Calculated properties

At the r²SCAN level, In2Mg3S6 in C2/m shows a formation energy from the elements of -1.21 eV/atom.

At the r²SCAN level, CuNbSi in P4/nmm shows a formation energy from the elements of -0.53 eV/atom.

According to rev-vdW-DF2, WNbSe4 in P-6m2 has a formation energy from the elements of -0.70 eV/atom.

At the r²SCAN level, Pd3BaSb in Imma shows a formation energy from the elements of -0.70 eV/atom.

At the r²SCAN level, PtPdB in Fdd2 shows a formation energy from the elements of -0.29 eV/atom.

According to r²SCAN, ordered PbZr0.6Ti0.4O3 in Cm has a formation energy from the elements of -2.64 eV/atom.

At the r²SCAN level, Ru2CaGe2 in I4/mmm shows a formation energy from the elements of -0.56 eV/atom.

At the r²SCAN level, Sc3SeS2 in P63/mmc shows a formation energy from the elements of -2.02 eV/atom.